Computed values

| formula | space group | method | result |
|---|---|---|---|
| orthorhombic Li₂CaTiO₄ | Pmn2₁ | r2SCAN meta-GGA | energy of the self-trapped electron level below the conduction band edge 2.52 eV; EST (electron) 1.20 eV; E_CBM − E_level for an electron self-trapped on titanium 2.52 eV |
| monoclinic RbNaLiTlF₆ | P2₁/c | r2SCAN meta-GGA | energy of the self-trapped electron level below the conduction band edge 3.23 eV; EST (electron) 1.36 eV; EST (electron localised on a metal or metalloid) 1.36 eV |